FeCoPt6 (Fm-3m) | DFT-r2SCAN | cell volume per atom 14.6 A^3/atom
CoPt3Ni2Si6 (P4mm), Al substituting for Ni (site 1 of 2), 1 in 8 | DFT-PBEsol | electronic DOS in a window of about ±0.4 eV centered on the Fermi energy 0.351 states/eV per atom
tetragonal SrVNiAs2 (#119), Cu substitutional on Ni, 1/5 substitution | DFT-r2SCAN | a 3.976 Å | lattice constant c 12.61 Å | mean distance between the dopant and its 4 nearest neighbours 2.471 Å | ΔV/V (per-atom volumes) 0.900 %
Pt2SSe2Te (P21), sheet, 1 layer | r2SCAN+rVV10 | cleaving energy 0.38 J m⁻²
(001)-oriented cubic MgS2 surface (#205), 6.1 Å thick film | DFT-r2SCAN | theoretical E_g^dir 2.989 eV
tetragonal Mg2NiAg (#123) | PET-OMat-S (machine-learned potential) | cell volume per atom 16.2 A^3/atom
La2Ta4SiGe3C2 (I4mm) | DFT-r2SCAN | formation enthalpy -0.66 eV per atom
tetragonal strontium hafnate (#140), Rh substitutional on Sr, 1/6 substitution | DFT-PBEsol (remark: doubtful: the cell, or its vacuum, may be too small for this result) | mean distance between the dopant and its 8 nearest neighbours 2.615 Å
tetragonal MgPd5Ga (#123), neutral Pd monovacancy (11-fold site), calculated in a cell of 28 atoms | DFT-r2SCAN | mean radial shift ⟨Δr⟩ of the defect's first neighbours (negative if inward) -0.041 Å | largest displacement of a host atom 0.126 Å
BaYSe2F (P4/mmm), neutral O interstitial, 30-atom cell, from the pure elements | DFT-r2SCAN | E_f -1.40 eV
tetragonal NbPd14Ag (#123) | DFT-HSE06 | electronic DOS in a window of about ±0.4 eV centered on the Fermi energy 0.677 states/eV per atom
tetragonal CrIr2Zn (#123) | PBEsol+SOC | electronic DOS in a window of about ±0.2 eV centered on the Fermi energy 0.696 states/eV per atom
Mg3La4Sc, film with its surfaces parallel to the (110) planes, t ≈ 11 Å, outermost La atoms replaced with Y | DFT-r2SCAN | theoretical E_g 0.00 eV
Ta3WCo8 (P3m1), neutral Co vacancy (site 3 of 4), 36-atom cell | DFT-PBEsol | electronic DOS in a window of about ±0.4 eV centered on the Fermi energy 1.424 states/eV per atom | spin polarisation of the electronic states near the Fermi level -6.40 % | maximum site-projected spin moment 0.596 μ_B
PtTe2 (P-3m1), Co substituting for Pt, 1 in 9 | DFT-PBEsol (remark: doubtful: it relaxed to a cell whose proportions differ from the given one's by over 8%) | electronic DOS in a window of about ±0.4 eV centered on the Fermi energy 0.378 states/eV per atom
tetragonal TiFePt2 (#123), Ni substitutional on Fe, 1/8 substitution | r2SCAN-L (remark: doubtful: it includes the strain energy of another functional's geometry) | energy of substitution -0.15 eV